{"compound": "the reaction N2H4* → 2 NH2* on Ir(111) precovered with 2.5 Me-amd per nm²", "system": "1.61 nm² cell, Me-amd: N,N'-dimethylacetamidinate", "method": "rev-vdW-DF2", "remark": "this method missed its lab check on clean surfaces' barriers; any barrier to entering the layer is left out", "energy of the activated complex relative to the reactant in the gas phase [eV]": -0.90}
{"compound": "amorphous In-Ga-Zn oxide (In:Ga:Zn = 3:1:2)", "system": "Zn atom (bonded to 4 O; 3.90 Å from the defect) at an O vacancy (charge +2; the missing O was bonded to 4 In; nearest metals In at 2.3 Å, In at 2.4 Å, In at 2.5 Å, In at 2.6 Å and Ga at 3.5 Å)", "method": "LAK on r2SCAN geometries", "remark": "such values missed their lab check; a learned potential made the glass", "⁶⁷Zn C_Q [MHz]": -18.5}
{"compound": "additional He atom in a-Ti₃₅Al₁₅N₅₀", "system": "in one cell, at the highest saddle of the easiest endless path, with nearby atoms Ti 1.81, Ti 1.93, N 2.02, N 2.08 Å away, without zero-point energy", "method": "DFT (r2SCAN)", "remark": "not checked against measurements; for H in metallic glasses such barriers are mostly above the measured ones; a learned potential made the glass", "Q_perm per atom, from He gas [eV]": 2.88, "diffusivity activation energy (Ea) [eV]": 1.97}
{"compound": "a Si vacancy with added H near the interface of Si3N4 on Si(001)", "system": "3.8 Å into the Si from interface 1", "method": "DFT (r2SCAN)", "remark": "one site in one model; shallow levels aren't counted; the passivant doesn't stay bonded at the defect; includes a wider rearrangement of the stack; a broken-symmetry spin state", "charge state of lowest formation energy with EF at the silicon valence band edge [e]": 1, "q(EF = EC), Si [e]": -1}